the gas-phase reaction Si(OH)(OtBu)3 → Si(OH)2(OtBu)2 + Me2C=CH2 by transition-state theory on PBE0-D3(BJ) (remark: not checked against measurements) -> base-10 logarithm of the high-pressure limiting rate constant (in s⁻¹) at 200 °C -11.1, base-10 logarithm of the high-pressure limiting rate constant (in s⁻¹) at 300 °C -6.7, base-10 logarithm of the high-pressure limiting rate constant (in s⁻¹) at 400 °C -3.7
gas-phase reaction As(NHMe)3 → AsH(NHMe)2 + HN=CH2 by transition-state theory on ωB97M-V//PBE0-D3(BJ) (remark: not checked against measurements) -> base-10 logarithm of the high-pressure limiting rate constant (in s⁻¹) at 200 °C -12.1, base-10 logarithm of the high-pressure limiting rate constant (in s⁻¹) at 300 °C -7.7, base-10 logarithm of the high-pressure limiting rate constant (in s⁻¹) at 400 °C -4.5
gas-phase reaction GaH2(NMe2) → GaH + HNMe2 by transition-state theory on ωB97M-V//PBE0-D3(BJ) (remark: not checked against measurements) -> base-10 logarithm of the high-pressure limiting rate constant (in s⁻¹) at 200 °C -14.3, base-10 logarithm of the high-pressure limiting rate constant (in s⁻¹) at 300 °C -9.3, base-10 logarithm of the high-pressure limiting rate constant (in s⁻¹) at 400 °C -5.9
gas-phase reaction SiH3(NHtBu) → SiH3(NH2) + Me2C=CH2 by transition-state theory on PBE0-D3(BJ) (remark: not checked against measurements) -> base-10 logarithm of the high-pressure limiting rate constant (in s⁻¹) at 200 °C -17.6, base-10 logarithm of the high-pressure limiting rate constant (in s⁻¹) at 300 °C -12.0, base-10 logarithm of the high-pressure limiting rate constant (in s⁻¹) at 400 °C -8.2